Task: estimate the HSE result for AlB3SbAs3 in Cm.
Answer: calculated band-gap energy 0.95 eV

Q: What does r²SCAN give for tetragonal Lu2S in P4/nmm?
A: The calculated band-gap energy is 0.00 eV.

Q: What does HSE give for HgSc2SeTe3 in P1?
A: The theoretical density is 5.011 g cm⁻³, the average nearest-neighbor distance ⟨dNN⟩ is 2.696 angstrom, the cell length a is 6.231 angstrom, the cell length b is 6.350 angstrom, the c lattice constant is 7.697 angstrom and the average of the 4 shortest interatomic distances from the Sc site is 2.741 angstrom.

Task: estimate the GGA-PBEsol result for rhombohedral CsRb2Na3Bi2 in R-3m.
Answer: arithmetic mean of the Voigt and Reuss shear moduli 5.51 GPa, Young's modulus (Voigt–Reuss–Hill average) 14.04 GPa, elastic tensor component C11 17.63 GPa, elastic tensor component C12 5.48 GPa, elastic tensor component C13 6.13 GPa and elastic tensor component C33 23.51 GPa

Q: What does HSE give for hexagonal LiNbO2 in P63/mmc (-1% uniaxial strain along [11-20])?
A: The calculated minimum direct energy gap is 2.337 eV.

Task: estimate the HSE result for orthorhombic Ta3W4Ru in Pmm2.
Answer: calculated band-gap energy 0.00 eV

Q: What does r2SCAN50 give for CsGaSe2 in C2/c (at 0.5 GPa)?
A: The calculated minimum direct energy gap is 6.087 eV.

Task: estimate the HSE result for orthorhombic SrAg2PbS4 in I222 (on the lattice of SrAg2GeS4) (remark: without LO-TO splitting).
Answer: highest optical phonon frequency at Γ 334 cm^-1